Ga3Ni5Ba (Pmma) by DFT (r2SCAN) => ρ 7.38 g/cc, formation energy with respect to competing phases 45 meV atom⁻¹, cohesion energy 4.07 eV/atom, DOS at EF 0.60 per eV per atom
NbSc2N3 (I4/mmm) by LAK => atomic volume 11 Å^3/atom
Ta4AlTe4 (Pbam) by r2SCAN+rVV10 => ρ 8.85 g/cc, formation energy with respect to competing phases -6 meV atom⁻¹, cohesion energy 5.64 eV/atom, DOS at EF 0.56 per eV per atom
W2ZrN4 (Pnnm) by r2SCAN+rVV10 => E_form -1.1 eV/atom
Ba2Y3Ge4 (Pnma), (010) surface by DFT (r2SCAN) => γ_surf 0.7 J/m²
Ti31S32 (Cm) by DFT (r2SCAN) => atomic volume 15 Å^3/atom
tristrontium silicate (Sr3SiO5) (P6_3mc), (11-20) surface plane by DFT (r2SCAN) => γ_surf 1.1 J/m²
Ti20La3N30 (P2/m), hydrogen interstitial by DFT (r2SCAN) => Eb of one added H atom 1.94 eV, relaxation volume Ω_rel of an interstitial hydrogen atom -0.5 Å3, change in total magnetic moment of the cell on adding one H atom 0.00 μ_B
Pd15EuSe32 (P1) by r2SCAN+rVV10 => G-modulus 20 GPa, Young's modulus 51 GPa
Re3WZr2 (R-3) by DFT (r2SCAN) => atomic volume 18 Å^3/atom
GaTlO3 (P6_3/mmc), (11-20) surface plane, against: water by DFT (r2SCAN) => semi-local DFT ionization potential (IP) 6.21 eV, electron affinity χ from a semilocal functional 5.36 eV
Al3Hf7B20 (P6/mmm) by DFT (PBEsol) => magnetic moment 0.0 Bohr magnetons per atom
Sn2SrBaS4 (Pc) by r2SCANh => E_form -1.5 eV/atom
Ti6Na2C3O6 (C2/m) by DFT (r2SCAN) => ρ 4.11 g/cc, formation energy with respect to competing phases 20 meV atom⁻¹, cohesion energy 6.37 eV/atom, DOS at EF 0.22 per eV per atom
EuZr6WO16 (I-4m2) by DFT (r2SCAN) => calculated band gap Eg 0.0 eV
zinc arsenide (Zn3As2) (P-3m1) by r2SCAN+rVV10 => magnetic moment 0.0 Bohr magnetons per atom
AlSr3LiAs2Se2 (P2/m) by DD-r2SCANH with spin-orbit coupling => calculated band gap Eg 2.0 eV
cadmium chloride (CdCl2) (P-3m1) by r2SCAN+rVV10 => electron density-of-states effective mass 0.38 m0, m*_DOS,h 24.16 m0, closest approach in energy of the next band to the lowest conduction band in the vicinity of the CBM 2.59 eV, minimum directional electron effective mass 0.36 m0, electron effective mass in the heaviest direction 0.44 m0, magnitude of the exchange splitting of the conduction band edge 0.00 eV
SnSc2Y2SiO (P4/nmm), (001) surface plane by DFT (r2SCAN) (remark: on (001), next to Sn and Y) => energy barrier for N2 dissociation from the molecularly adsorbed state (r²SCAN) 2.25 eV, r2SCAN E_act for surface dissociation of N2 (gas-phase initial state) 1.90 eV, E_ads(dissociated N2, adjacent fragments, r2SCAN) 0.80 eV, r2SCAN transition-state energy for N2 dissociation 1.900 eV
rutile TiO2 (P42/mnm) by hybrid DFT (HSE06) => calculated smallest valence-to-conduction band separation at the same k-point 3.38 eV; vs lab value: smallest direct gap = 3.2 eV (rutile)
Ca4Sr2OF10 (R-3m) by DFT (r2SCAN) => formation energy with respect to competing phases 45 meV atom⁻¹
Pd2AuSe6 (R-3), neutral Se vacancy, Se-rich by r2SCAN+rVV10 => defect formation energy 0.8 eV
GaMnO3 (Ibca), (111) surface plane by DFT (r2SCAN) => ionization potential (IP) 5.8 eV
fresnoite-type V3Tl2O8 by r2SCAN+U => bulk modulus B0 42 GPa